First-principles data

Calculations on a neutral Ga interstitial in GaAl5As4Sb2 (P2) (24-atom cell) with DFT-r2SCAN yield a maximum atomic displacement in the host lattice of 0.180 Å. With DFT-r2SCAN, we obtain for a neutral Se self-interstitial in monoclinic NaCr<sub>5</sub>Se<sub>8</sub> (#12) (supercell size: 28 atoms) (remark: doubtful: the cells may differ in a second way, such as a distortion that only some of them made, so their differences needn't come from the stated change) a maximum atomic displacement in the host lattice of 1.079 Å. With DFT-r2SCAN, we obtain for neutral interstitial C in tetragonal RhPdIn<sub>2</sub> (#123) (supercell size: 32 atoms) a maximum atomic displacement in the host lattice of 0.267 Å. Calculations on a neutral Sn interstitial in Sn2Ge2SSe7 (P3m1) (36-atom cell) with r²SCAN+D3(BJ) yield a maximum atomic displacement in the host lattice of 0.368 Å. With DFT-r2SCAN, we obtain for a neutral Rh vacancy in tetragonal TaRh<sub>2</sub>Ga (#123) (supercell size: 32 atoms) a maximum atomic displacement in the host lattice of 0.140 Å. Calculations on neutral interstitial H in tetragonal K<sub>2</sub>GeCl<sub>6</sub> (#87) (supercell size: 36 atoms) with DFT-r2SCAN yield a maximum atomic displacement in the host lattice of 0.641 Å. With DFT-r2SCAN, we obtain for a neutral O vacancy (5-fold site) in hexagonal Ca<sub>5</sub>Bi<sub>3</sub>O<sub>12</sub> (#189) (supercell size: 40 atoms) a maximum atomic displacement in the host lattice of 0.606 Å. Calculations on a neutral In self-interstitial in tetragonal Ba<sub>3</sub>InSe<sub>4</sub>Cl (#140) (supercell size: 36 atoms) with DFT-r2SCAN yield a maximum atomic displacement in the host lattice of 3.363 Å. Calculations on neutral interstitial O in orthorhombic Ca<sub>2</sub>ScPt<sub>4</sub>Si<sub>3</sub> (#21) (supercell size: 30 atoms) with DFT-PBEsol yield a maximum atomic displacement in the host lattice of 1.444 Å. Calculations on a neutral Se self-interstitial in tetragonal PdNi<sub>5</sub>Se<sub>8</sub> (#119) (supercell size: 28 atoms) with DFT-r2SCAN yield a maximum atomic displacement in the host lattice of 1.849 Å. With DFT-r2SCAN, we obtain for a neutral N interstitial in LaZrN2 (R-3m) (28-atom cell) (remark: doubtful: the result may have an error that comes from the set-up or the analysis) a maximum atomic displacement in the host lattice of 0.743 Å. With DFT-r2SCAN, we obtain for neutral interstitial H in cubic CuCoCr<sub>4</sub>S<sub>8</sub> (#216) (supercell size: 28 atoms) a maximum atomic displacement in the host lattice of 0.091 Å.